DFT results

With r2SCAN+rVV10, we obtain for the clean (2×2) adatom-reconstructed Si(111) surface, with rest atoms, after uptake of 19.5 F atoms/nm² (cell area 1.53 nm²) (remark: a rebuilt layer, which a real surface needn't reach; from a provisional projection) a bond-averaged F-Si ICOHP for added F atoms with Si coordination number 1 of -8.61 eV and an ICOBI bond index of the F–Si bonds, averaged over added F with Si coordination number 1 of 0.68.